Simulation summary

formula; space group; system; theory; remark; result; lab value
FeTe; Fm-3m; -; AM05; not the ground state; "density of states within about 0.2 eV of the Fermi level 2.156 states/eV per atom; mean Fermi velocity 2.213 10⁵ m/s; spin polarisation near the Fermi level -74.58 %; largest spin moment on one atom 2.387 μB"; FeTe (P4/nmm): ordered moment = 2 μB (for Fe)
Au2CuTiTe4; I-42m; -; r2SCAN+SOC; -; density of states within about 0.2 eV of the Fermi level 0.693 states/eV per atom; -
NbPtAl; P-62m; -; r²SCAN; -; density of states within about 0.2 eV of the Fermi level 0.675 states/eV per atom; -
Fe2MnPd; Fm-3m; -; WC; -; "density of states within about 0.2 eV of the Fermi level 0.956 states/eV per atom; mean Fermi velocity 2.597 10⁵ m/s; spin polarisation near the Fermi level -62.10 %; largest spin moment on one atom 3.066 μB"; -
Hf4TiMo; Amm2; -; WC; -; density of states within about 0.2 eV of the Fermi level 1.214 states/eV per atom; -
Al5N3As2; Cm; -; r2SCAN+D3(BJ); -; density of states within about 0.2 eV of the Fermi level 0.031 states/eV per atom; -
TiNi5; Cmmm; -; MN15-L; -; density of states within about 0.2 eV of the Fermi level 0.954 states/eV per atom; -
Ni2Cu7; Immm; on the lattice of Ag2Cu7; PBEsol; -; "density of states within about 0.2 eV of the Fermi level 0.731 states/eV per atom; spin polarisation near the Fermi level -43.39 %; largest spin moment on one atom 0.400 μB"; -
YRuPO; P4/nmm; +1% biaxial strain in the (001) plane, other dimensions held; r2SCAN+SOC; -; density of states within about 0.2 eV of the Fermi level 0.279 states/eV per atom; -
CaMg2Ge2; I4/mmm; -; r²SCAN; -; "density of states within about 0.2 eV of the Fermi level 0.289 states/eV per atom; shear modulus (Hill average) 31.71 GPa; Young's modulus (Hill average) 79.69 GPa; elastic constant C11 111.9 GPa; elastic constant C12 16.53 GPa; elastic constant C13 29.16 GPa"; -
Co2AlGe; Fm-3m; -; r²SCAN; -; "density of states within about 0.2 eV of the Fermi level 0.269 states/eV per atom; mean Fermi velocity 7.181 10⁵ m/s; spin polarisation near the Fermi level 44.57 %; shear modulus (Hill average) 97.01 GPa; Young's modulus (Hill average) 250.2 GPa; elastic constant C11 297.2 GPa"; -
Ti2WAl2; C2/m; -; PBEsol; -; density of states within about 0.2 eV of the Fermi level 0.697 states/eV per atom; -
MgPb2Sn2Se5; R3m; -; revTPSS; -; density of states within about 0.2 eV of the Fermi level 0.018 states/eV per atom; -
Ti3MoGa2; Cmmm; -; r2SCAN+SOC; -; density of states within about 0.2 eV of the Fermi level 0.356 states/eV per atom; -
Nb2MnIn; P4/mmm; -; HSE06; -; "density of states within about 0.2 eV of the Fermi level 0.400 states/eV per atom; mean Fermi velocity 6.349 10⁵ m/s"; -
Ti3FeRh2; P4/mmm; -; PBEsol; -; density of states within about 0.2 eV of the Fermi level 0.921 states/eV per atom; -
K2MgCoH6; P-3m1; at 5 GPa; PBEsol; -; density of states within about 0.2 eV of the Fermi level 0.277 states/eV per atom; -
Y2TeS; R-3m; -; LDA; -; "density of states within about 0.2 eV of the Fermi level 0.344 states/eV per atom; mean Fermi velocity 3.946 10⁵ m/s; energy relative to the P63/mmc structure 45.23 meV/atom"; -
Fe5Zn; Cmmm; -; vdW-DF-cx; -; "density of states within about 0.2 eV of the Fermi level 0.800 states/eV per atom; spin polarisation near the Fermi level -3.84 %; largest spin moment on one atom 2.288 μB"; -
Sc6FeAg2; Amm2; -; r2SCAN-L; -; density of states within about 0.2 eV of the Fermi level 1.525 states/eV per atom; -
Y2MnCuSi4; Amm2; on the lattice of La2MnCuSi4; MS-B86bl; -; "density of states within about 0.2 eV of the Fermi level 0.415 states/eV per atom; spin polarisation near the Fermi level -23.97 %; largest spin moment on one atom 2.240 μB"; -
Y3O; P6322; -; r2SCAN+SOC; -; density of states within about 0.2 eV of the Fermi level 1.170 states/eV per atom; -
Mn5V3; Cmmm; on the lattice of Mo5V3; r²SCAN; doubtful; "density of states within about 0.2 eV of the Fermi level 0.238 states/eV per atom; spin polarisation near the Fermi level 59.01 %; largest spin moment on one atom 3.723 μB"; -
Hf2Ti2Ge3; C2/m; -; WC; -; density of states within about 0.2 eV of the Fermi level 0.532 states/eV per atom; -
HgSbTe2; Amm2; -; PBEsol; -; "density of states within about 0.2 eV of the Fermi level 0.416 states/eV per atom; mean Fermi velocity 8.116 10⁵ m/s"; -
MgLa2Zn3; P4/mmm; +1.5% shear strain between [110] and [001]; r²SCAN; -; "density of states within about 0.2 eV of the Fermi level 0.769 states/eV per atom; energy relative to the unstrained cell 0.484 meV/atom; shear stress 0.440 GPa"; -
orthorhombic Np; -; -; BEEF-vdW; -; density of states within about 0.2 eV of the Fermi level 2.332 states/eV per atom; -
Cr2Pd2AgAu3; Fmmm; -; PBEsol; -; "density of states within about 0.2 eV of the Fermi level 0.570 states/eV per atom; spin polarisation near the Fermi level 80.27 %; shear modulus (Hill average) 54.82 GPa; Young's modulus (Hill average) 147.9 GPa; largest spin moment on one atom 3.608 μB; Poisson's ratio (Hill average) 0.349"; -
PtCu5In4; P3m1; on the lattice of PtCu5Al4; r²SCAN; -; density of states within about 0.2 eV of the Fermi level 0.299 states/eV per atom; -
BaScB2O6; R-3; +2% uniaxial strain along [1-100], other dimensions held; r²SCAN; doubtful: the cell may not be fully relaxed; density of states within about 0.2 eV of the Fermi level 0.514 states/eV per atom; -
FeIr4Zn2Sn; P4/mmm; -; v2-sregTM; -; "density of states within about 0.2 eV of the Fermi level 0.201 states/eV per atom; spin polarisation near the Fermi level 31.89 %; largest spin moment on one atom 3.229 μB"; -
V3Cr5; P4/mmm; +2% biaxial strain in the (110) plane; optB86b-vdW; -; density of states within about 0.2 eV of the Fermi level 0.632 states/eV per atom; -